Simulation summary

amorphous HfO2 surface with F at an areal density of 6.7 atoms/nm², C atom (bonded to O and Mo; one of 6 alike) of intact adsorbed Mo(CO)6, surface coverage 0.84 nm⁻²; r²SCAN on r²SCAN+rVV10 geometries (remark: one small patch, and a learned potential made the glass; the surface is metastable, as it has a lower form); atoms-in-molecules (AIM) charge on C in the ground state: 0.92 e; QTAIM charge of C in the presence of the core hole, including the hole's charge: 0.40 e; adsorbate Bader electron gain in the core-hole state (overstates charge transfer): 0.06; highest minus lowest initial-state C 1s core-level shift (CLS) among like atoms: 0.49 eV